Calculated properties

Q: What does r2SCAN give for NbMoN2 (P-6m2) (at 5 GPa)?
A: The a is 2.900 Å, the unit-cell edge length c is 11.27 Å, the density is 8.777 g/cc, the average distance from each atom to its closest neighbor is 2.182 Å, the distance from molybdenum to the closest atom in its first coordination shell is 2.165 Å and the first-shell Mo bond distance (max.) is 2.168 Å.

Q: What does PBEsol give for chalcopyrite CuInSe2 (I-42d) (-0.75% biaxial strain in the (001) plane)?
A: The a is 5.719 Å, the unit-cell edge length c is 11.71 Å, the density is 5.830 g/cc, the average distance from each atom to its closest neighbor is 2.445 Å, the distance from selenium to the closest atom in its first coordination shell is 2.389 Å and the first-shell Se bond distance (max.) is 2.615 Å.
Measurements on unstrained CuInSe2 (chalcopyrite, I-42d) find a = 5.789, c = 11.612 Å (298 K) and a density of 5.77 g/cm³.

Q: What does PBE give for Li2BiSbO6 (P4/m) (at 6 GPa)?
A: The a is 5.447 Å, the unit-cell edge length c is 4.007 Å, the density is 6.154 g/cc, the average distance from each atom to its closest neighbor is 2.064 Å, the distance from lithium to the closest atom in its first coordination shell is 2.361 Å and the first-shell Li bond distance (max.) is 2.361 Å.

Q: What does PBE give for CaCu2O2 (I4_1/amd) (+1% biaxial strain in the (001) plane)?
A: The a is 5.391 Å, the unit-cell edge length c is 9.442 Å, the density is 4.820 g/cc, the average distance from each atom to its closest neighbor is 1.938 Å, the distance from copper to the closest atom in its first coordination shell is 1.857 Å and the first-shell Cu bond distance (max.) is 1.857 Å.